Computed values

NaTmMg2Pb4 (I4/mmm) / r2SCAN / calculated density: 8.51 g/cm^3 / ΔE vs. competing phases: 35 meV/atom / total density of states (TDOS) at EF: 0.45 per eV per atom
inverse trirutile Cr2WO6 / r2SCAN / calculated density: 6.85 g/cm^3 / ΔE vs. competing phases: -14 meV/atom / cohesive energy (E_coh): 5.95 eV atom⁻¹; vs experiment: density = 6680 kg/m³